First-principles data

| Formula | System | Functional | Remark | Thermochemical reaction threshold ΔE(0 K) [eV] |
|---|---|---|---|---|
| polar dissociation of an isolated NbF₅(CO) molecule to NbF₄(CO)⁺ and F⁻ by electron impact | - | PBE0-D3(BJ)//ωB97X-D3(BJ) | not checked against measurements | 9.71 |
| the gas-phase dissociative ionization e⁻ + Rh(EtCp)(C2H4) → Rh(C2H4)⁺ + EtCp + 2 e⁻ | - | B2GP-PLYP-D3(BJ)//ωB97X-D3(BJ) | not checked against measurements | 10.78 |
| gas-phase dissociative electron attachment e⁻ + MoCp(NH2) → MoCp⁻ + NH2 | - | PBE0-D3(BJ)//ωB97X-D3(BJ) | not checked against measurements | 3.21 |
| polar dissociation of an isolated CF₃CHF molecule to CF₃CF⁺ and H⁻ by electron impact | parent molecule: 1,2,2,2-tetrafluoroethyl radical | CCSD(T)//ωB97X-D3(BJ) | not checked against measurements | 13.81 |
| electron ionization of gaseous GeH₂(NH₂) with neutral loss of GeH₂ to leave NH₂⁺ and 2 free electrons | - | ωB97M-V//ωB97X-D3(BJ) | not checked against measurements | 13.59 |
| the gas-phase dissociative ionization e⁻ + Rh(C5Me5)(CO)2 → Rh(CO)2⁺ + C5Me5 + 2 e⁻ | - | r2SCAN-D4//ωB97X-D3(BJ) | not checked against measurements; a ground state's spin is unsure | 11.63 |
| gas-phase ion-pair formation e⁻ + WF5(NEtMe) → WF5⁻ + NEtMe⁺ (rearranged) + e⁻ | - | r2SCAN-D4//ωB97X-D3(BJ) | not checked against measurements | 6.49 |
| the gas-phase dissociative ionization e⁻ + GeHCl → GeCl⁺ + H + 2 e⁻ | - | PBE0-D3(BJ)//ωB97X-D3(BJ) | not checked against measurements | 10.10 |
| dissociative ionization of gaseous SiHFCl into SiHCl + F⁺ + 2 e⁻ by electron impact | - | B2GP-PLYP-D3(BJ)//ωB97X-D3(BJ) | not checked against measurements | 22.52 |
| the gas-phase ion-pair formation e⁻ + TiCl2(OMe)2 → TiCl(OMe)2⁺ + Cl⁻ + e⁻ | - | PBE0-D3(BJ)//ωB97X-D3(BJ) | not checked against measurements | 7.94 |
| gas-phase dissociative ionization e⁻ + HfCl2(NEt2) → HfCl(NEt2) + Cl⁺ + 2 e⁻ | - | ωB97M-V//ωB97X-D3(BJ) | not checked against measurements; the spin-orbit correction may lower a closed shell slightly too much | 18.13 |
| gas-phase dissociative electron attachment e⁻ + SiCl2(OMe) → SiCl2⁻ + OCH3 | - | r2SCAN-D4//ωB97X-D3(BJ) | not checked against measurements | 1.77 |